Calculated properties

crystal	space group	system	functional	E_surf [J m⁻²]
Pt₅Ag₄	I4/mmm, No. 139	(110)-oriented surface, d_slab = 12.0 Å	EAM (force field)	1.20